Computed values

## Ba4ZnCuO6 in C2/m
PBEsol results
remark: doubtful
orientationally averaged effective hole mass (harmonic average): 2.230 m_0

## LiCa₂NS in No. 123
r2SCAN results
remark: doubtful
orientationally averaged effective hole mass (harmonic average): 0.512 m_0

## AgBSe₂ in No. 9
LDA results
orientationally averaged effective hole mass (harmonic average): 0.693 m_0

## BaAgI₃ in No. 12
r2SCAN results
orientationally averaged effective hole mass (harmonic average): 0.700 m_0

## CdSnZn₂Te₄ in No. 82
r2SCAN results
orientationally averaged effective hole mass (harmonic average): 0.491 m_0

## MgZn₃STe₃ in No. 160
mTASK results
orientationally averaged effective hole mass (harmonic average): 0.364 m_0

## Be₂HgZnSe₄ in No. 8
r2SCAN results
orientationally averaged effective hole mass (harmonic average): 0.352 m_0

## SrTeO4 in R-3m
PBEsol+U results
remark: doubtful
orientationally averaged effective hole mass (harmonic average): 2.425 m_0

## ZnN₆ in No. 5
PBEsol results
orientationally averaged effective hole mass (harmonic average): 1.805 m_0
Voigt–Reuss–Hill shear modulus: 7.42 GPa
aggregate Young's modulus Y (VRH): 19.40 GPa
isotropic Poisson ratio (VRH): 0.307
longitudinal wave velocity of the polycrystalline aggregate: 3.258 km s⁻¹

## B3N2P in I-4m2
PBEsol+D3(BJ) results
remark: doubtful
orientationally averaged effective hole mass (harmonic average): 0.280 m_0

## In3P2As in P-4m2
PBEsol results
remark: doubtful: the gap is so narrow that the bands may be inverted
orientationally averaged effective hole mass (harmonic average): 0.052 m_0

## scandium arsenate (ScAsO₄) in No. 88
mBEEF results
orientationally averaged effective hole mass (harmonic average): 1.803 m_0